(112̄0)-oriented CsYCdBr₆ surface [P312, #149], film thickness 14.3 Å | vdW-DF-cx | valence band maximum below the vacuum level 6.86 eV
zirconium monotelluride [P4/nmm, #129], 2D sheet, thickness 1 layer | r²SCAN+rVV10 | cleavage energy E_cl 0.53 J m-2
Zr₃RuRh₂ [P4/mmm, #123], manganese substitutional on ruthenium (MnRu), 1/4 substitution | DFT-PBEsol | substitution energy 0.82 eV
RuC₂ [Pmmn, #59] | DFT-HSE06 | electronic DOS in a window of about ±0.4 eV centered on the Fermi energy 0.249 states/eV per atom | VRH shear modulus G 159.2 GPa | polycrystalline Young's modulus (Hill) 393.6 GPa | Hill-averaged Poisson ratio 0.236 | longitudinal sound speed in the polycrystalline material 7.606 km/s | v_t (polycrystal) 4.472 km/s
ZrTa₂SiC₄ [P3m1, #156], yttrium substitutional on zirconium (YZr), 1/4 substitution | AM05 (remark: doubtful: it includes the strain energy of another functional's geometry) | substitution energy 0.73 eV
CdSnBi₂ [I4̄2d, #122], neutral tin antisite on the cadmium site (SnCd), 32-atom supercell, referenced to the pure elements | SOGGA (remark: doubtful: it includes the strain energy of another functional's geometry) | E_f 0.12 eV
RaHN [I4mm, #107], carbon substitutional on nitrogen (CN), 1/8 substitution | DD-r²SCANH | theoretical energy gap between occupied and unoccupied states 0.000 eV | net spin magnetization integrated over the cell 1 Bohr magnetons | largest on-site spin moment 0.428 Bohr magnetons
Ti₄MnSe₈ [R3̄m, #166], lead substitutional on titanium (PbTi) (site 2 of 2), 1/16 substitution | DFT-PBEsol (remark: doubtful) | substitution energy 3.55 eV